compound, symmetry, case, method, remark, ΔEf [eV]
FeAl2B2, P4/mbm, "neutral Al-on-Fe antisite, 40-atom cell, from the pure elements", DFT-PBEsol, -, 2.02
B2 MnRh, -, "neutral V_Rh defect, Mn-rich limit, 32-atom supercell", DFT (r2SCAN), doubtful: it includes the strain energy of another functional's geometry, 1.25